{"compound": "C6 Nb3 Ta2 W1 (100)", "space_group": "C2/m", "system": "9.4 Å film", "method": "PET-OMAD-S (machine-learned potential)", "surface energy per unit area [J/m^2]": 3.1}
{"compound": "altaite (lead monotelluride)", "system": "(001) facet, 9.8 Å film", "method": "r2SCAN meta-GGA", "remark": "doubtful: it includes the strain energy of another functional's geometry", "surface energy per unit area [J/m^2]": 0.3}
{"compound": "tungstia", "space_group": "Pm-3m", "system": "N_O, 1 in 24", "method": "RPBE", "remark": "doubtful: it includes the strain energy of another functional's geometry", "substitutional energy [eV]": 4.6}
{"compound": "TaNb2CN2", "space_group": "Imm2", "system": "(010) surface, 8.8 Å film", "method": "DFT-LDA", "near-Fermi-level density of states (DOS, window half-width ≈ 0.2 eV) [states/eV per atom]": 0.439}